DFT results

- TlBaPbBiAsF5 (R3m): HSE06 with spin-orbit coupling HSE06 k-linear spin-splitting coefficient at the CBM 2.32 eV Å, overall proportion of CBM spin polarization along one axis from HSE06 50 %, offset of the smallest direct gap above the band gap from the HSE06 hybrid functional with spin-orbit interaction 0.00 eV, overall proportion of VBM spin polarization along one axis from HSE06 50 %, valley splitting energy at the top of the valence band with the HSE06 hybrid functional 0.000 meV, Rashba contribution to the spin texture at the conduction band edge (HSE06) 100 %
- PbAl9P9Te2S36 (P1): HSE06 with spin-orbit coupling HSE06 k-linear spin-splitting coefficient at the CBM 1.17 eV Å, overall proportion of CBM spin polarization along one axis from HSE06 100 %, offset of the smallest direct gap above the band gap from the HSE06 hybrid functional with spin-orbit interaction 0.17 eV, overall proportion of VBM spin polarization along one axis from HSE06 92 %, Rashba contribution to the spin texture at the conduction band edge (HSE06) 45 %, Rashba contribution to the spin texture at the valence band edge (HSE06) 34 %